Computed values

polar orthorhombic (Pca21) Hf0.5Zr0.5O2 with La on 6.25% of the cation sites and P on 6.25% of the cation sites, stress-free, one quasi-random Hf14Zr14La2P2O64 cell
functional: DFT (PBEsol)
remark: the polar phase is strongly distorted; a more distorted form of the stress-free polar phase is lower; linear only in small fields
mean static permittivity (at fixed strain): 36.5
static permittivity along the long axis a (at fixed strain): 23.1
static permittivity along b (at fixed strain): 34.2
static permittivity along the polar axis c (at fixed strain): 52.1

lanthanum-doped ZrO₂, monoclinic P21/c polymorph, 12.5% cation-site substitution, 3.12% of O sites vacant as compensation, polar-phase (001) in-plane lattice, ε_∥ = 0%, this phase in its lowest-energy epitaxial orientation, single quasirandom Zr₂₈La₄O₆₂ supercell
functional: DFT-LDA
remark: not checked against measurements
mean static permittivity (at fixed strain): 20.1
static permittivity normal to the film (at fixed strain, with its long axis along the film's normal and its twofold axis in the film's plane): 17.7
mean optical permittivity: 5.20
lowest principal static permittivity (at fixed strain): 17.7
middle principal static permittivity (at fixed strain): 20.6
highest principal static permittivity (at fixed strain): 22.2

(Ca, Ta) co-doped monoclinic ZrO₂ (P21/c) with 3.12% Ca and 6.25% Ta on the cation sites, zero pressure, one Zr₂₉Ta₂CaO₆₄ SQS
functional: HSE06 hybrid DFT
mean static permittivity (at fixed strain): 19.7
lowest principal static permittivity (at fixed strain): 16.3
middle principal static permittivity (at fixed strain): 20.5
highest principal static permittivity (at fixed strain): 22.2

P21/c-phase ZrO₂ with 6.25% of cation sites Gd, 6.25% of cation sites Sc and 3.12% of O sites vacant to compensate charge, zero pressure, one Zr₂₈Gd₂Sc₂O₆₂ SQS
functional: HSE06 hybrid DFT
mean static permittivity (at fixed strain): 19.0
lowest principal static permittivity (at fixed strain): 16.6
middle principal static permittivity (at fixed strain): 19.4
highest principal static permittivity (at fixed strain): 20.9

(La, Ta) co-doped monoclinic HfO₂ (P21/c) with 6.25% La and 6.25% Ta on the cation sites, polar-phase (001) in-plane lattice, ε_∥ = -2%, this phase in its lowest-energy epitaxial orientation, single quasirandom Hf₂₈La₂Ta₂O₆₄ supercell
functional: DFT (PBEsol)
remark: not checked against measurements
mean static permittivity (at fixed strain): 19.2
static permittivity normal to the film (at fixed strain, with its long axis along the film's normal and its twofold axis in the film's plane): 16.0
mean optical permittivity: 5.05
lowest principal static permittivity (at fixed strain): 15.8
middle principal static permittivity (at fixed strain): 19.8
highest principal static permittivity (at fixed strain): 22.0

(La, Ta) co-doped monoclinic HfO₂ (P21/c) with 12.5% La and 12.5% Ta on the cation sites, zero pressure, one Hf₂₄La₄Ta₄O₆₄ SQS
functional: DFT (PBEsol)
mean static permittivity (at fixed strain): 21.1
lowest principal static permittivity (at fixed strain): 16.8
middle principal static permittivity (at fixed strain): 22.0
highest principal static permittivity (at fixed strain): 24.6

lanthanum-doped HfO₂, monoclinic P21/c polymorph, 6.25% cation-site substitution, 1.56% of O sites vacant as compensation, polar-phase (001) in-plane lattice, ε_∥ = +1%, this phase in its lowest-energy epitaxial orientation, single quasirandom Hf₃₀La₂O₆₃ supercell
functional: r2SCAN meta-GGA
remark: not checked against measurements
mean static permittivity (at fixed strain): 19.3
static permittivity normal to the film (at fixed strain, with its long axis along the film's normal and its twofold axis in the film's plane): 16.4
mean optical permittivity: 4.56
lowest principal static permittivity (at fixed strain): 16.0
middle principal static permittivity (at fixed strain): 20.7
highest principal static permittivity (at fixed strain): 21.1

thulium-doped ZrO₂, monoclinic P21/c polymorph, 18.8% cation-site substitution, 4.69% of O sites vacant as compensation, zero pressure, one Zr₂₆Tm₆O₆₁ SQS
functional: DFT (PBEsol)
remark: the monoclinic phase is strongly distorted
mean static permittivity (at fixed strain): 20.5
lowest principal static permittivity (at fixed strain): 18.3
middle principal static permittivity (at fixed strain): 20.9
highest principal static permittivity (at fixed strain): 22.2

layer-doped Pca21 ZrO₂ (Y cation fraction 12.5%, adjacent cation planes parallel to the ab plane filled in succession, charge compensated by vacancies on 3.12% of the O sublattice), unstrained Zr₂₈Y₄O₆₂ supercell
functional: HSE06 hybrid DFT
remark: the polar phase is strongly distorted; linear only in small fields
mean static permittivity (at fixed strain): 28.8
static permittivity along the long axis a (at fixed strain): 22.0
static permittivity along b (at fixed strain): 28.7
static permittivity along the polar axis c (at fixed strain): 35.8

ZrO₂ (polar orthorhombic, No. 29) doped with Al and Ta on 6.25% and 6.25% of the cation sites respectively, zero pressure, one Zr₂₈Al₂Ta₂O₆₄ SQS
functional: r2SCAN meta-GGA
mean static permittivity (at fixed strain): 27.4
static permittivity along the long axis a (at fixed strain): 21.1
static permittivity along b (at fixed strain): 29.8
static permittivity along the polar axis c (at fixed strain): 31.3

rutile TiO₂ supercell (8 formula units) containing 1 oxygen vacancy and 1 Mg substituting for Ti, lowest-energy config. found, (110) film strained to match IrO₂, s.g. P1, ideal rutile axes a ≤ b, monodomain, 0 K, const. strain
functional: DFT-LDA
remark: the same calculation in r2SCAN+rVV10 missed its lab check; functionals disagree on whether it's polar; for one orientation of the dopants; the cell is polar, so this may be a frozen ferroelectric's response; undoped rutile TiO2 comes out much too soft
mean static permittivity: 70.3
static permittivity normal to the film: 62.5
static permittivity along a: 63.5
static permittivity along b: 65.2
static permittivity along c: 82.1

Sc/Ta co-substituted rutile TiO₂ (4 Sc and 4 Ta per 8 f.u., each replacing one Ti), lowest arrangement found, stress-free, space group P-421m, the ideal rutile cell's axes a ≤ b, single domain at 0 K and fixed strain
functional: r2SCAN+rVV10 with PBEsol's Born charges and ε∞
remark: this method missed its lab check; undoped rutile TiO2 comes out much too soft
mean static permittivity: 33.7
static permittivity along a: 35.7
static permittivity along b: 35.7
static permittivity along c: 29.8

rutile-phase TiO₂ with 1 substitutional Ge on the Ti sublattice per 8-formula-unit supercell, (110) film clamped to the lattice of SnO2, space group P1, the ideal rutile cell's axes a ≤ b, single domain at 0 K and fixed strain
functional: DFT (PBEsol)
remark: the same calculation in r2SCAN+rVV10 missed its lab check; for one orientation of the dopants; the cell is polar, so this may be a frozen ferroelectric's response; undoped rutile TiO2 comes out much too soft
mean static permittivity: 90.6
static permittivity normal to the film: 62.2
static permittivity along a: 69.1
static permittivity along b: 56.8
static permittivity along c: 146

polar orthorhombic (Pca21) HfO2 with Ca on 3.12% of the cation sites and compensating vacancies on 1.56% of the O sites, (001) film at +2% biaxial strain, one quasi-random Hf31CaO63 cell
functional: r2SCAN+rVV10
remark: not checked against measurements
mean static permittivity (at fixed strain): 23.2
static permittivity normal to the film (at fixed strain): 23.9
mean optical permittivity: 4.66
static permittivity along the long axis a (at fixed strain): 20.1
static permittivity along b (at fixed strain): 25.7
static permittivity along the polar axis c (at fixed strain): 23.9

Ca-doped polar orthorhombic Hf₀.₅Zr₀.₅O₂ (Pca2₁) with Ca on 3.12% of cation sites and charge-compensating vacancies on 1.56% of O sites, film orientation (001), -3% biaxial strain, Zr₁₆Hf₁₅CaO₆₃ simulation cell, one quasi-random structure
functional: r2SCAN meta-GGA
remark: not checked against measurements
mean static permittivity (at fixed strain): 21.7
static permittivity normal to the film (at fixed strain): 24.7
mean optical permittivity: 4.84
static permittivity along the long axis a (at fixed strain): 18.7
static permittivity along b (at fixed strain): 21.8
static permittivity along the polar axis c (at fixed strain): 24.7

monoclinic (P21/c) Hf0.5Zr0.5O2 with Ce on 12.5% of the cation sites, clamped to the polar phase's (001) plane at -2% biaxial strain, in its own lowest orientation, one quasi-random Hf14Zr14Ce4O64 cell
functional: r2SCAN+rVV10
remark: not checked against measurements; the monoclinic phase is strongly distorted
mean static permittivity (at fixed strain): 21.0
static permittivity normal to the film (at fixed strain, with its long axis along the film's normal and its twofold axis in the film's plane): 18.6
mean optical permittivity: 4.98
lowest principal static permittivity (at fixed strain): 18.3
middle principal static permittivity (at fixed strain): 19.7
highest principal static permittivity (at fixed strain): 24.9

t-phase HfO₂ (P42/nmc) with 3.12% Be (cation-site basis) and 1.56% compensating O vacancies (O-site basis), polar-phase (111) in-plane lattice, ε_∥ = +2%, this phase in its lowest-energy epitaxial orientation, single quasirandom Hf₃₁BeO₆₃ supercell
functional: r2SCAN+rVV10
remark: this method missed its lab check; the tetragonal cell is distorted, and is tetragonal only on average
mean static permittivity (at fixed strain): 27.4
static permittivity normal to the film (at fixed strain, with its fourfold axis at about 55° to the film's normal): 24.0
lowest principal static permittivity (at fixed strain): 20.1
middle principal static permittivity (at fixed strain): 27.6
highest principal static permittivity (at fixed strain): 34.5

aluminum-doped Hf₀.₅Zr₀.₅O₂, monoclinic P21/c polymorph, 12.5% cation-site substitution, 3.12% of O sites vacant as compensation, polar-phase (001) in-plane lattice, ε_∥ = -2%, this phase in its lowest-energy epitaxial orientation, single quasirandom Hf₁₄Zr₁₄Al₄O₆₂ supercell
functional: DFT (PBEsol)
remark: not checked against measurements
mean static permittivity (at fixed strain): 18.9
static permittivity normal to the film (at fixed strain, with its long axis along the film's normal and its twofold axis in the film's plane): 15.9
mean optical permittivity: 4.98
lowest principal static permittivity (at fixed strain): 15.8
middle principal static permittivity (at fixed strain): 19.0
highest principal static permittivity (at fixed strain): 22.0

P21/c-phase HfO₂ with 3.12% of cation sites Gd, 3.12% of cation sites Sc and 1.56% of O sites vacant to compensate charge, zero pressure, one Hf₃₀GdScO₆₃ SQS
functional: DFT (PBEsol)
mean static permittivity (at fixed strain): 18.1
lowest principal static permittivity (at fixed strain): 15.1
middle principal static permittivity (at fixed strain): 18.8
highest principal static permittivity (at fixed strain): 20.4

gadolinium-doped ZrO₂, monoclinic P21/c polymorph, 6.25% cation-site substitution, 1.56% of O sites vacant as compensation, polar-phase (001) in-plane lattice, ε_∥ = -3%, this phase in its lowest-energy epitaxial orientation, single quasirandom Zr₃₀Gd₂O₆₃ supercell
functional: DFT-LDA
remark: not checked against measurements; the monoclinic phase is strongly distorted
mean static permittivity (at fixed strain): 18.9
static permittivity normal to the film (at fixed strain, with its long axis along the film's normal and its twofold axis in the film's plane): 16.7
mean optical permittivity: 5.24
lowest principal static permittivity (at fixed strain): 16.7
middle principal static permittivity (at fixed strain): 19.0
highest principal static permittivity (at fixed strain): 20.9

Ti-substituted HfO₂ (monoclinic, P21/c) with a Ti cation fraction of 6.25%, polar-phase (111) in-plane lattice, ε_∥ = +3%, this phase in its lowest-energy epitaxial orientation, single quasirandom Hf₃₀Ti₂O₆₄ supercell
functional: DFT-LDA
remark: not checked against measurements
mean static permittivity (at fixed strain): 20.0
static permittivity normal to the film (at fixed strain, with its long axis at about 55° to the film's normal, its twofold axis at about 55° to the film's normal and the normal within its obtuse angle): 20.3
mean optical permittivity: 5.27
lowest principal static permittivity (at fixed strain): 15.7
middle principal static permittivity (at fixed strain): 21.2
highest principal static permittivity (at fixed strain): 23.0

polar o-ZrO₂ with 6.25% of the cations replaced by Ce, film orientation (111), 0% biaxial strain, Zr₃₀Ce₂O₆₄ simulation cell, one quasi-random structure
functional: r2SCAN meta-GGA
remark: not checked against measurements
mean static permittivity (at fixed strain): 27.3
static permittivity normal to the film (at fixed strain): 27.5
mean optical permittivity: 5.16
static permittivity along the long axis a (at fixed strain): 22.9
static permittivity along b (at fixed strain): 29.3
static permittivity along the polar axis c (at fixed strain): 29.7

t-phase ZrO₂ (P42/nmc) with 3.12% Ni (cation-site basis) and 1.56% compensating O vacancies (O-site basis), zero pressure, one Zr₃₁NiO₆₃ SQS
functional: HSE06 hybrid DFT
remark: the same calculation in r2SCAN+rVV10 missed its lab check
mean static permittivity (at fixed strain): 49.5
lowest principal static permittivity (at fixed strain): 19.2
middle principal static permittivity (at fixed strain): 63.4
highest principal static permittivity (at fixed strain): 65.8

monoclinic (P21/c) HfO2 with Ga on 12.5% of the cation sites and Nb on 12.5% of the cation sites, stress-free, one quasi-random Hf24Ga4Nb4O64 cell
functional: DFT (PBEsol)
mean static permittivity (at fixed strain): 20.8
lowest principal static permittivity (at fixed strain): 17.2
middle principal static permittivity (at fixed strain): 21.5
highest principal static permittivity (at fixed strain): 23.6